DFT results

crystal; space group; case; experiment; method; remark; result
delta-Al3Ni2; P-3m1; Sn substituting for Al (11-fold site), 1 in 18; -; r2SCAN+SOC; -; substitution energy E_sub 0.76 eV
PdNiSb; F-43m; Pb_Sb, site fraction 1/8; -; BEEF-vdW; -; N(E) within ~0.4 eV of EF 0.741 states/eV per atom
CdHg2Zn2Te5; I-4m2; -; -; PET-OMAD-S (machine-learned potential); without LO-TO splitting; ω_max(Γ) 184 cm^-1
ZrTiAs2Te2; Imm2; neutral Vac_Ti, supercell size: 30 atoms; -; PBEsol; -; N(E) within ~0.4 eV of EF 0.381 states/eV per atom
Ti5Ta3C4; R3m; Sc substituting for Ti (site 1 of 3), 1 in 20; -; r2SCAN; doubtful; substitution energy E_sub 0.40 eV
MnCo2Sn; Fm-3m; -; saturation moment per atom 1.27 μB; WC; -; net magnetic moment μ 1.25 μB per atom
(11-20) RbKAg2Te2 surface; P-3m1; slab thickness = 7.1 Å; -; HSE12s; doubtful: it includes the strain energy of another functional's geometry; E_surf 0.32 J m⁻²
GaAl5P6; R3; neutral Vac_Ga, supercell size: 48 atoms; -; HSE06; -; "mean radial shift ⟨Δr⟩ of the defect's first neighbours (negative if inward) -0.003 Å; largest displacement magnitude among host-lattice atoms 0.027 Å"
Y10Sn3As3; P-62m; neutral H interstitial, 32-atom cell; -; LDA; -; N(E) within ~0.4 eV of EF 0.727 states/eV per atom
Mn4Ga4AlIn3; Imm2; -; -; r2SCAN; not the ground state; "N(E) within ~0.4 eV of EF 0.492 states/eV per atom; DOS spin polarization near EF -24.09 %; largest single-site spin moment (m_max) 3.397 Bohr magnetons"
In4Se3S; P2/m; sheet, 1 layer; -; HSE12s; doubtful; electron affinity χ 4.19 eV
Ti10Sn7; P-31m; -; -; r2SCAN; -; N(E) within ~0.4 eV of EF 0.824 states/eV per atom
RuPt12Pd3; P4/mmm; -; -; r2SCAN; -; "a-axis length 3.915 Å; c-axis lattice parameter 15.73 Å"
AgZnInTe3; Cm; (010) surface, 6.7 Å film; -; PBEsol; -; E_surf 0.32 J m⁻²
dititanium carbide; -; (100) surface slab, film thickness ~10 Å; -; HISS; -; electron work function 2.46 eV
Sc3NiGa3Ge2; P31m; Pb_Ge, site fraction 1/6; -; HSE06; -; substitution energy E_sub 1.54 eV
Ru2PtCuAl2; Cmmm; -; -; PBEsol; -; formation energy -0.46 eV atom⁻¹
Sc4GeTe4; C2/m; Bi_Te (4-fold site), site fraction 1/24; -; r2SCAN+SOC; doubtful: it includes the strain energy of another functional's geometry; substitution energy E_sub 2.02 eV
PtAu3In2; C2/m; neutral Vac_Au (12-fold site), supercell size: 36 atoms; -; r2SCAN-L; -; N(E) within ~0.4 eV of EF 0.335 states/eV per atom
discandium carbide; P-3m1; Ti_Sc, site fraction 1/18; -; PBEsol; -; substitution energy E_sub -0.05 eV
AuSe6Br2; P-1; Cl substituting for Br, 1 in 6; -; r2SCAN+D3(BJ); -; "a-axis length 4.306 Å; unit-cell parameter b 7.741 Å; c-axis lattice parameter 8.005 Å; mean shortest interatomic distance from the doping site 2.454 Å; per-atom volume change ΔV/V0 -0.471 %"
CaPbO3; Pnma; (001) surface, 5.7 Å film; -; r2SCAN; -; calculated lowest direct band-gap energy E_dir 1.401 eV
TiPtS3Se; Cm; neutral Vac_S (site 2 of 3), supercell size: 36 atoms, reference: pure elements; -; r2SCAN+D3(BJ); -; formation enthalpy 1.88 eV
Ca2LaTaO6; R-3; neutral La-on-Ca antisite, 30-atom cell, from the pure elements; -; r2SCAN; -; formation enthalpy 0.52 eV
CuSiO3; Pmma; Sc substituting for Cu, 25% Sc; -; r2SCAN+D3(BJ); not the ground state; largest single-site spin moment (m_max) 0.668 Bohr magnetons
ordered Mg0.25Cd0.75Se; P-43m; -; -; LDA; -; cell volume per atom 27.1 Å³/atom
Y2IrGa; P4/mmm; neutral Ir vacancy, 32-atom cell, from the pure elements; -; PBEsol; -; formation enthalpy 1.16 eV
TiPdGe; P6_3mc; -; -; PBEsol; -; "N(E) within ~0.2 eV of EF 0.400 states/eV per atom; G_Hill 58.27 GPa; Young's modulus (Voigt–Reuss–Hill average) 154.8 GPa; elastic stiffness coefficient c11 271.7 GPa; elastic stiffness coefficient c12 154.1 GPa; elastic stiffness coefficient c13 100.7 GPa"
α-nickel(II) molybdate; -; Zn_Ni (site 2 of 2), site fraction 1/4; undoped NiMoO4 (C2/m): optical gap 2.81 eV (powder, UV-Vis diffuse reflectance); DD-RSH-CAM; -; "calculated max. energy gap near EF 4.806 eV; calculated HOMO-LUMO gap 4.806 eV; total magnetization of the cell 6 Bohr magnetons; largest single-site spin moment (m_max) 1.818 Bohr magnetons"
AgAlSnTe4; I-4; neutral Ag_Al, supercell size: 35 atoms, reference: pure elements; -; PBEsol+D3(BJ); doubtful: it includes the strain energy of another functional's geometry; formation enthalpy 1.79 eV
(010) Ga5Ge surface; Cmmm; slab thickness = 11.9 Å; -; PET-MAD-S 1.6 (machine-learned potential); -; E_surf 0.55 J m⁻²
TlSbTeO6; P312; -; -; r2SCAN+SOC; -; directional harmonic mean hole mass ⟨1/mh*⟩⁻¹ 0.801 m_e